First-principles data

Formula; Symmetry; Functional; Calculated energy gap [eV]
TlCoCl3; P63/mmc, #194; HSE06; 4.22
NiAuF6; C2/c; HSE06; 2.01
TlMnSnCl5; C2/c, #15; HSE06; 3.77
Ba2HfTiN4; P4mm, #99; HSE06; 1.95
CaAsSe3; P21/c; HSE06; 2.29
KAgOsBr6; P312, #149; r²SCAN+rVV10; 0.19
BaCuZn2; Cmcm, #63; r2SCAN; 0.00
CdTi(SO4)3; R3c, #161; HSE06; 4.02
Zr2CuBi3; P-4m2, #115; HSE06; 0.00
RaCuCmS3; Cmcm, #63; HSE06; 2.20
K4Pu3ZrO12; Im-3m, #229; r2SCAN; 0.78
Rb3K2TeO6; C2/m; r2SCAN; 0.00
Cs4Y2O4(O2); C2/m, #12; r2SCAN; 3.16
Ba3Fe2RhO9; P-3m1, #164; HSE06; 1.07
Zr4Co2In4Ga; P2/m; r2SCAN; 0.00
Rb2KIrBr6; Fm-3m, #225; HSE06; 3.06
Rb3Tl2US6; C2/m, #12; HSE06; 0.00
Na2Bi2US6; C2/m; r²SCAN+rVV10; 1.00
La4YSb5; I4/m, #87; r²SCAN+rVV10; 0.00
C15H10BrFO; P-1, #2; HSE06; 2.94
UTe4Br5; P-1; HSE06; 1.92
MgFe3(PO4)3; P1, #1; r²SCAN+U; 0.92
Ba3Pd2Zn9; Immm, #71; r2SCAN; 0.00
ZrTiBi; Cmcm, #63; r2SCAN; 0.00
Y2MnSbO7; Imma, #74; HSE06; 1.79
V4O3F9; P1, #1; HSE06; 2.22
C8H18O12U; P-1, #2; r²SCAN+rVV10; 2.74
TlAg2MnBr6; R3, #146; HSE06; 0.00
LiMnCrO4; Imma, #74; r²SCAN+U; 1.37
Rb2NaGaCl6; P-3m1, #164; r²SCAN+rVV10; 3.83
Cu3NiCl8; C2/m, #12; HSE06; 2.17
Fe2Pd6Al; Fmmm; r2SCAN; 0.00